Computed values

formula, space group, method, volume per atom [Å^3/atom]
ZnW₂Cu₁₂, "C2/m, monoclinic", DFT (PBEsol), 12.3
Z phase (TaCrN), -, SCAN+rVV10, 10.9
Au₂Sb, "P6₃/mmc, hexagonal", TM, 21.2
BaO, "P4/nmm, tetragonal", r2SCAN+D3(BJ), 19.9